DFT results

[r2SCAN] ZnIn6Sn2 (C2/m): bare conduction-electron plasma energy Ep = 7.47 eV, lowest unscreened intraband plasma energy over electric-field directions = 6.68 eV, lowest-energy plasmon = 11.52 eV, quasi-static Q_LSPR (−ε1/ε2) at 633 nm = 2.3, solar absorptivity of the opaque material = 11 %, daylight transmittance of a 10 nm film = 13 %
[r2SCAN] V2GaN (R-3m): bare conduction-electron plasma energy Ep = 3.07 eV, lowest unscreened intraband plasma energy over electric-field directions = 1.50 eV, lowest-energy plasmon = 16.79 eV, quasi-static Q_LSPR (−ε1/ε2) at 633 nm = 0.10, solar absorptivity of the opaque material = 43 %, daylight transmittance of a 10 nm film = 26 %
[r2SCAN] HoMo3B7 (Pnma): bare conduction-electron plasma energy Ep = 2.88 eV, lowest unscreened intraband plasma energy over electric-field directions = 2.33 eV, lowest-energy plasmon = 22.28 eV, solar absorptivity of the opaque material = 45 %, daylight transmittance of a 10 nm film = 21 %, spectral extent of optical hyperbolicity = 0.00 eV
[r2SCAN] Sc4Ir2PdZn (R-3m): bare conduction-electron plasma energy Ep = 4.45 eV, lowest unscreened intraband plasma energy over electric-field directions = 4.13 eV, lowest-energy plasmon = 13.36 eV, quasi-static Q_LSPR (−ε1/ε2) at 633 nm = 0.24, solar absorptivity of the opaque material = 43 %, daylight transmittance of a 10 nm film = 41 %
[r2SCAN] Nb2GeC MAX phase: bare conduction-electron plasma energy Ep = 4.58 eV, lowest unscreened intraband plasma energy over electric-field directions = 4.37 eV, lowest-energy plasmon = 18.88 eV, solar absorptivity of the opaque material = 43 %, daylight transmittance of a 10 nm film = 23 %, spectral extent of optical hyperbolicity = 0.00 eV
[r2SCAN] RhIr2Ga3 (P4/mmm): bare conduction-electron plasma energy Ep = 4.90 eV, lowest unscreened intraband plasma energy over electric-field directions = 4.67 eV, lowest-energy plasmon = 19.84 eV, solar absorptivity of the opaque material = 47 %, daylight transmittance of a 10 nm film = 28 %, spectral extent of optical hyperbolicity = 0.00 eV
[r2SCAN] YRuPd2B (P4/mmm): bare conduction-electron plasma energy Ep = 2.36 eV, lowest unscreened intraband plasma energy over electric-field directions = 2.21 eV, lowest-energy plasmon = 13.16 eV, solar absorptivity of the opaque material = 46 %, daylight transmittance of a 10 nm film = 18 %, spectral extent of optical hyperbolicity = 0.00 eV
[r2SCAN] Ba3Ir2Ga3 (Cmcm): bare conduction-electron plasma energy Ep = 2.38 eV, lowest unscreened intraband plasma energy over electric-field directions = 1.49 eV, lowest-energy plasmon = 10.84 eV, quasi-static Q_LSPR (−ε1/ε2) at 633 nm = 0.08, solar absorptivity of the opaque material = 46 %, daylight transmittance of a 10 nm film = 30 %
[r2SCAN] NbV2B (Cmcm): bare conduction-electron plasma energy Ep = 3.53 eV, lowest unscreened intraband plasma energy over electric-field directions = 2.64 eV, lowest-energy plasmon = 21.43 eV, solar absorptivity of the opaque material = 42 %, daylight transmittance of a 10 nm film = 18 %, spectral extent of optical hyperbolicity = 0.00 eV
[r2SCAN] LaRhAu2 (C2/c): bare conduction-electron plasma energy Ep = 3.14 eV, lowest unscreened intraband plasma energy over electric-field directions = 2.73 eV, lowest-energy plasmon = 11.43 eV, solar absorptivity of the opaque material = 47 %, daylight transmittance of a 10 nm film = 26 %, spectral extent of optical hyperbolicity = 0.00 eV
[r2SCAN] Mg4Ru (I4/m): bare conduction-electron plasma energy Ep = 3.97 eV, lowest unscreened intraband plasma energy over electric-field directions = 3.58 eV, lowest-energy plasmon = 11.93 eV, solar absorptivity of the opaque material = 44 %, daylight transmittance of a 10 nm film = 25 %, spectral extent of optical hyperbolicity = 0.00 eV
[r2SCAN] SrCu2Sn2 (C2/m): bare conduction-electron plasma energy Ep = 4.94 eV, lowest unscreened intraband plasma energy over electric-field directions = 4.15 eV, lowest-energy plasmon = 12.57 eV, solar absorptivity of the opaque material = 46 %, daylight transmittance of a 10 nm film = 28 %, spectral extent of optical hyperbolicity = 0.00 eV
[r2SCAN] Li2Mg8Ni (C2/m): bare conduction-electron plasma energy Ep = 5.75 eV, lowest unscreened intraband plasma energy over electric-field directions = 5.47 eV, lowest-energy plasmon = 11.12 eV, quasi-static Q_LSPR (−ε1/ε2) at 633 nm = 0.98, solar absorptivity of the opaque material = 24 %, daylight transmittance of a 10 nm film = 18 %
[r2SCAN] Ca2PdGa3 (Fmmm): bare conduction-electron plasma energy Ep = 5.06 eV, lowest unscreened intraband plasma energy over electric-field directions = 4.40 eV, lowest-energy plasmon = 12.15 eV, quasi-static Q_LSPR (−ε1/ε2) at 633 nm = 0.45, solar absorptivity of the opaque material = 35 %, daylight transmittance of a 10 nm film = 35 %
[r2SCAN] Cu2PdSi (Cmcm): bare conduction-electron plasma energy Ep = 4.59 eV, lowest unscreened intraband plasma energy over electric-field directions = 4.22 eV, lowest-energy plasmon = 14.97 eV, quasi-static Q_LSPR (−ε1/ε2) at 633 nm = 0.58, solar absorptivity of the opaque material = 37 %, daylight transmittance of a 10 nm film = 27 %
[r2SCAN] La2YCu2Al7 (R-3m): bare conduction-electron plasma energy Ep = 3.58 eV, lowest unscreened intraband plasma energy over electric-field directions = 3.15 eV, lowest-energy plasmon = 13.61 eV, quasi-static Q_LSPR (−ε1/ε2) at 633 nm = 0.06, solar absorptivity of the opaque material = 37 %, daylight transmittance of a 10 nm film = 14 %